Compound	System	Method	Remark	Result
amorphous Si3N4 with 4.3 NH2 and 4.3 NH per nm², with adsorbed HCl	undissociated, 0.86 molecules/nm²	RPBE-D3//r2SCAN+rVV10	not checked against measurements; one small patch, and a learned potential made the glass; the surface is metastable, as it has a lower form; at best metastable, as a reacted form is lower in r2SCAN+rVV10	electronic adsorption energy ΔE_ads, exothermic negative -0.25 eV
atomic O adsorbed on α-cristobalite SiO2(101) with 4.9 Si-CH3 per nm²	adsorbate surface density 0.61 × 10¹⁸ m⁻²	HSE06-D3//r2SCAN+rVV10	not checked against measurements; at best metastable, as a reacted form is lower in r2SCAN+rVV10	electronic adsorption energy ΔE_ads, exothermic negative -0.08 eV; adsorption energy relative to ½ O2 2.64 eV
GaEt3 adsorbed on hydroxylated bixbyite In2O3(111), with 3.4 bridging OH per nm²	undissociated, 0.56 molecules/nm²	ωB97M-V//r2SCAN+rVV10	not checked against measurements; at best metastable, as a reacted form is lower in r2SCAN+rVV10	electronic adsorption energy ΔE_ads, exothermic negative -1.68 eV
NO_ads on molybdenum (111)	-	RPBE//rev-vdW-DF2	the same calculation in rev-vdW-DF2 missed its lab check	adsorbate binding energy (negative = attractive) -2.70 eV; ΔE_form with NH3, H2O and H2 gases as the energy reference 1.39 eV
PH3 adsorbed on AlN(0001), with NH2 on three in four of the top Al atoms and NH3 on the rest	coverage 1.00 per nm², intact	rev-vdW-DF2//r2SCAN+rVV10	not checked against measurements; the slab has an unscreened polarization field	electronic adsorption energy ΔE_ads, exothermic negative -0.20 eV
ZrCl4 adsorbed on a free monolayer of h-BN	coverage 0.74 per nm², intact	RPBE-D3//r2SCAN+rVV10	not checked against measurements	electronic adsorption energy ΔE_ads, exothermic negative -0.40 eV
Sn(NMe2)4 adsorbed on Si(100)-(2×1), with one H on each dimer atom	undissociated, 0.85 molecules/nm²	ωB97M-V//r2SCAN+rVV10	not checked against measurements; at best metastable, as a reacted form is lower in r2SCAN+rVV10	electronic adsorption energy ΔE_ads, exothermic negative -0.80 eV
1,2,4-triazole adsorbed on amorphous Si2N2O with 1.7 NH2, 3.4 OH and 3.4 NH per nm²	undissociated, 0.85 molecules/nm²	rev-vdW-DF2//r2SCAN+rVV10	not checked against measurements; one small patch, and a learned potential made the glass; the surface is metastable, as it has a lower form	electronic adsorption energy ΔE_ads, exothermic negative -0.83 eV
SiH2F2 adsorbed on Si-terminated NiSi2(111)	-	RPBE//rev-vdW-DF2	the same calculation in rev-vdW-DF2 missed its lab check	adsorbate binding energy (negative = attractive) 0.09 eV; ΔE_form with HF, SiH4 and H2 gases as the energy reference -2.13 eV
Cu(dmap)2 adsorbed on Cu(111)	dmap: 1-dimethylamino-2-propoxide	optB88-vdW//rev-vdW-DF2	the same calculation in rev-vdW-DF2 missed its lab check	adsorbate binding energy (negative = attractive) -2.51 eV; reaction energy of formation from solid copper and the gases CH4, H2O, NH3 and H2 7.78 eV
H2O adsorbate on a (111) diamond face whose top carbon atoms each carry one hydrogen atom	undissociated, 1.14 molecules/nm²	HSE06-D3//r2SCAN+rVV10	not checked against measurements	electronic adsorption energy ΔE_ads, exothermic negative -0.11 eV
O2 on Al-terminated RuAl(100)	-	r2SCAN+rVV10//rev-vdW-DF2	the same calculation in rev-vdW-DF2 missed its lab check	adsorbate binding energy (negative = attractive) -3.19 eV; ΔEf [H2O(g)/H2(g) reference] 1.78 eV